With DFT-HSE06, we obtain for manganese-site zinc (Zn_{Mn}) in Cs2F5Mn (space group P4/mmm, no. 123) (substitution level 1/4) (remark: not the ground state) a lattice parameter along the a axis of 6.565 Å, a c of 4.197 Å, a mean dopant–neighbour distance over the 4 closest atoms of 2.015 Å and a volume change per atom of 0.955 %.